Computed values

| formula | space group | case | functional | result |
|---|---|---|---|---|
| BiSb3Te3 | C2/m | Te-site Se (next to 3 Sb), 1 out of 18 | rVV10 | lattice parameter a 7.672 Å; lattice constant b 4.426 Å; c-axis length 28.39 Å; average nearest-neighbor distance at the 3-coordinate dopant site 2.901 Å; change in cell volume per atom -0.643 % |
| AgBiSTe | P4/nmm | - | r²SCAN | lattice parameter a 4.613 Å; c-axis length 9.718 Å; crystal density 7.652 g/cm3; average nearest-neighbor distance ⟨dNN⟩ 2.827 Å; shortest interatomic distance d_min 2.743 Å |
| SrCuAl2 | R-3m | - | GGA-PBEsol | lattice parameter a 4.225 Å; c-axis length 17.35 Å |
| MgZn2WO6 | R3 | Zn-site In (3-fold site), 1 out of 8 | r²SCAN | lattice parameter a 5.197 Å; c-axis length 13.84 Å; average nearest-neighbor distance at the 3-coordinate dopant site 2.083 Å; change in cell volume per atom 1.392 % |
| NiAs-type AlP | P63/mmc | O substituting for P, 1 in 24 | r²SCAN | lattice parameter a 3.567 Å; c-axis length 5.756 Å; change in cell volume per atom -0.469 % |
| Fe2PdNi | I4/mmm | - | GGA-PBEsol | lattice parameter a 3.615 Å; c-axis length 7.354 Å; crystal density 9.566 g/cm3; average nearest-neighbor distance ⟨dNN⟩ 2.556 Å; shortest interatomic distance d_min 2.556 Å |
| HfZrAsP | P-3m1 | - | r²SCAN | lattice parameter a 3.736 Å; c-axis length 12.63 Å; crystal density 8.169 g/cm3; average nearest-neighbor distance ⟨dNN⟩ 2.622 Å; shortest interatomic distance d_min 2.574 Å |
| NaLiMnI4 | I-4 | - | r²SCAN | lattice parameter a 6.937 Å; c-axis length 11.95 Å; crystal density 3.421 g/cm3; average nearest-neighbor distance ⟨dNN⟩ 2.773 Å; mean nearest-neighbour (NN) distance of iodine for a coordination number of 3 2.854 Å |
| Zn2GeO4 | I4_1/amd | Ge-site Sn, 1 out of 4 | r²SCAN | lattice parameter a 5.958 Å; c-axis length 8.429 Å; average nearest-neighbor distance at the 4-coordinate dopant site 1.967 Å; change in cell volume per atom 2.964 % |
| Ca3BPO3 | P6_3/mmc | B-site Al, 1 out of 6 | r²SCAN | lattice parameter a 5.132 Å; c-axis length 11.82 Å; average nearest-neighbor distance at the 3-coordinate dopant site 1.657 Å; change in cell volume per atom 2.794 % |
| Pt3SSe3Te2 | Cm | Te-site Bi (site 2 of 2), 1 out of 12 | r2SCAN+D3(BJ) | lattice parameter a 12.20 Å; lattice constant b 3.815 Å; c-axis length 8.457 Å; average nearest-neighbor distance at the 3-coordinate dopant site 2.729 Å; change in cell volume per atom -0.100 % |
| Ti2Ni2CuAl5 | P4/mbm | - | r²SCAN | lattice parameter a 8.695 Å; c-axis length 3.752 Å; crystal density 4.818 g/cm3; average nearest-neighbor distance ⟨dNN⟩ 2.460 Å; shortest interatomic distance d_min 2.354 Å |